DFT results

1. Ga2ZnSe2 [R-3m, no. 166]: DFT (PBEsol) average volume per atom 25.3 A^3/atom